Calculated properties

Q: What does CCSD(T)//ωB97X-D3(BJ) give for gaseous TaF4(SMe) (name: tetrafluoro(methanethiolato)tantalum) (remark: not checked against measurements)?
A: The vertical IE is 10.33 eV, the adiabatic ionisation energy is 9.36 eV, the EA_v is 0.86 eV, the adiabatic electron affinity is 1.40 eV and the VDE (anion) is 1.90 eV.

Task: estimate the r²SCAN+rVV10 result for the reaction B(C2H5)3(g) → B(C2H5)2* + C2H5* (dissociative adsorption; B(C2H5)2 goes to the N atom and C2H5 to the Al atom) at two bonded surface atoms (bare Al and bare N) on pristine (11-20) facet of AlN (1.07 nm² surface cell) (remark: this method missed its lab check on barriers).
Answer: activation energy from the adsorbed state 0.51 eV, energy of the activated complex with the isolated reactants taken as zero -1.71 eV and reverse barrier 0.40 eV

Q: What does DD-RSH-CAM give for the C interstitial (C_i) in MgZnO2 (Pmc21, orthorhombic) (chemically ordered alloy) (remark: this charge state isn't settled)?
A: The C–O nearest-neighbour bond length for charge +4 is 1.25 Å, the C–O nearest-neighbour bond length for charge +2 is 1.26 Å, the C–O nearest-neighbour bond length for charge +1 is 1.19 Å and the C–O nearest-neighbour bond length for charge 0 is 1.28 Å.

Task: estimate the optB88-vdW//rev-vdW-DF2 result for Al(N(CH3)2)(C2H5)* ⟶ Al(C2H5)* + N(CH3)2* over the Al termination of D023-type ZrAl3(110) (remark: the same calculation in rev-vdW-DF2 missed its lab check).
Answer: activation barrier relative to the adsorbed reactant 0.73 eV

Q: What does rev-vdW-DF2 give for the reaction 1/2 [Cu(iPr-amd)]2(g) → Cu(s) + 1/2 HiPr-amd(g) + 1/2 CH3CH(CH3)NC(CH3)NC(CH3)CH3(g) (HiPr-amd: N,N'-diisopropylacetamidine, iPr-amd: N,N'-diisopropylacetamidinate) (remark: this method missed its lab check, putting depositions too far uphill)?
A: The ZPE-uncorrected reaction energy (electronic energies only) is -0.09 eV, the Δ_rG at 200 °C, p_i = 1 bar for every gas is -0.66 eV, the Δ_rG at 300 °C, p_i = 1 bar for every gas is -0.77 eV and the Δ_rG at 400 °C, p_i = 1 bar for every gas is -0.88 eV.

Task: estimate the r²SCAN+rVV10 result for a loss peak (mostly the O-H stretch of weakly hydrogen-bonded OH bonded to Si; the lower in wavenumber of 2 such) in the infrared difference spectrum (after less before, reacting groups only, field normal to the surface, 20 cm-1 line width) of the step O-Hf(C5H5)2Cl* + H2O → O-Hf(C5H5)2(OH)* + HCl (earlier: HfCp2Cl2 binds at O-H and loses Cl as HCl) on (101)-oriented alpha-cristobalite SiO2 with 4.9 Q3 Si-OH surface sites per nm² (1.6 nm² supercell) (remark: such values missed their lab check in r2SCAN+rVV10; the product may have lower forms).
Answer: ω_harm 3674 cm^-1

Task: estimate the r²SCAN+rVV10 result for one H2O molecule in TiSi2O6 (amorphous) (guest stationary in the most stable position of one cell, its centre 2.14 Å from the nearest atom of the empty glass, nearest guest–host pair O–Ti at 2.24 Å) (remark: a learned potential made the glass; bonds of the glass change).
Answer: rigid-host harmonic ω_max of the guest 3790 cm^-1, 2nd highest harmonic frequency of the guest (host atoms fixed) 3680 cm^-1, harmonic vibrational frequency of the guest's 3rd highest mode with the glass atoms frozen 1570 cm^-1, 4th highest harmonic frequency of the guest (host atoms fixed) 520 cm^-1, 5th highest harmonic frequency of the guest (host atoms fixed) 440 cm^-1 and 6th highest harmonic frequency of the guest (host atoms fixed) 390 cm^-1

Q: What does HSE06 hybrid DFT give for Hf substituting for Y paired with an O vacancy (HfY–VO) in cubic Y2O3 (charge 0, spin 1/2, on the Y site with 6 O at a mean 2.28 Å, about C1 symmetry, nucleus: O with 4 Y at 2.23 to 2.29 Å, 4.51 Å from the atom with the most spin)?
A: The site-projected net spin of p character (PAW sphere) is 0.006 electrons.

Task: estimate the rev-vdW-DF2 result for the reaction CH3OH* → CH3O* + H* on Ru(10-15) precovered with 1.8 (Cp) per nm² (1.69 nm² cell) (remark: not checked against measurements).
Answer: reaction energy E_rxn, non-interacting separate adsorbates -0.92 eV

Task: estimate the r²SCAN-D4/SMD//B3LYP-D4 result for H3PO4-induced Sn–N bond rupture in the oxidized tin nitride surface model SnF3-NHSn(OH)3 under aqueous conditions (3 added explicit waters, c(etchant) = 1 mol/L, via initial addition of the new group to the metal) (remark: this method missed its lab check; the metal has fewer neighbors than in many solids, so may react far more easily than its film; the metal may hold too few waters; ωB97M-V's barriers on metals are below measured ones; forms with a further bridge, which can be much lower, were left out).
Answer: activation free energy at 25 °C (largest rise from the reactants or any earlier minimum) 92.4 kJ mol⁻¹ and lg(k/s⁻¹) per bond from Eyring theory at 25 °C and c(etchant) = 1 mol/L -3.4

Q: What does optB86b-vdW on r²SCAN geometries give for vacancy-mediated migration of In in TiB2 (P6/mmm, hexagonal) (Ti-substitutional, in a pair with V_Ti, rich limits at Δμ_i = 0 or zero vacancy formation energy, whichever is reached first, without other compounds) (remark: the same calculation in r2SCAN missed its lab check; may not be converged with the cell's size; diffusion in real samples may be far faster)?
A: The activation energy for diffusion including vacancy formation in the titanium-rich limit is 10.63 eV and the activation energy for diffusion including vacancy formation in the boron-rich limit is 7.34 eV.

Task: estimate the GGA-PBEsol result for interfacial Mg in the Ru(0001)/bcc-Ta(110) coincidence-lattice supercell (areal solute density 1/0.76 nm⁻², commensurate 6:5 surface cells, θ = 19.5°, ε(Ta) = 0.2%, -1.8%) (remark: the same calculation in r2SCAN missed its lab check; an idealized interface, with no sites tried inside the Ta; the conductor would break within itself first).
Answer: effect of solute on work of separation, per solute atom, Rice-Wang (positive = cohesion-enhancing, negative = embrittling), Ta-side fracture surface carrying the solute -0.98 eV

Task: estimate the rev-vdW-DF2 on r²SCAN+rVV10 geometries result for one Ne atom in La2Si2O7 (amorphous) (at the limiting aperture of a single model cell, centered 1.87 Å from the closest atom of the undeformed glass, with a nearest contact of 2.37 Å from diffusant Ne to network O) (remark: not checked against measurements; a learned potential made the glass; bonds of the glass change; the gas only turns or shifts at the saddle; the top is approximate, as no saddle converged).
Answer: activation energy for permeation, from the gas phase to the top of the easiest path through the glass 1.53 eV

Q: What does HSE06 hybrid DFT give for Si substituting for B paired with Si substituting for B (SiB–SiB) in h-BN (at the measured lattice, charge +1, spin 1/2, about C1 symmetry, nucleus: Si with 3 N at 1.69 to 1.71 Å, part of the defect and with the most spin) (remark: the isotropic part lacks core polarization)?
A: The Fermi-contact hyperfine coupling a for silicon-29 is -870 MHz and the ²⁹Si anisotropic hyperfine parameter b (with A∥ = a + 2b) is -61.8 MHz.

Q: What does HSE06 on r²SCAN geometries give for an O atom (bonded to 2 In and 2 Zn; 3.05 Å from the defect) at interstitial H (charge -1; as H on metal; nearest metals Zn at 1.7 Å, Zn at 1.7 Å, Zn at 2.1 Å, In at 3.4 Å and Zn at 3.5 Å) in amorphous InZnO_x (In/Zn = 1/1) (remark: such values missed their lab check; a learned potential made the glass; usually not the lowest form at this charge; includes a lasting rearrangement of the glass; the sign means little, as η is near 1)?
A: The nuclear quadrupole coupling constant C_Q of ¹⁷O is 2.08 MHz.

Task: estimate the PBEsol on HSE06 geometries result for Al substituting for Si paired with Al substituting for Si (AlSi–AlSi) in 4H-SiC (P63mc, hexagonal) (4H polytype, charge -1, spin 1/2, on the hexagonal site of Si and the hexagonal site of Si, about Cs symmetry, nucleus: Al with 4 C at 1.96 to 2.01 Å, part of the defect, 2.0 Å from the atom with the most spin, mean of 2 alike) (remark: the isotropic part lacks core polarization).
Answer: isotropic component of the aluminum-27 hyperfine interaction -11.3 MHz and b(²⁷Al) = (A_∥ − A_iso)/2 6.49 MHz